| crystal | case | theory | remark | mean metal–ligand bond distance ⟨d⟩ in metal layer 1 numbered from the surface and averaged over the two faces [Å] | mean metal–ligand bond distance ⟨d⟩ in metal layer 2 numbered from the surface and averaged over the two faces [Å] | mean metal–ligand bond distance ⟨d⟩ in metal layer 3 numbered from the surface and averaged over the two faces [Å] |
|---|---|---|---|---|---|---|
| freestanding (100)-oriented rutile SnO2 (P42/mnm) film 6 cation layers thick | 2×1 supercell, 1 × (O adsorbed as peroxide) per 30 Å² cell on each surface | r²SCAN+rVV10 | not checked against measurements | 2.056 | 2.061 | 2.061 |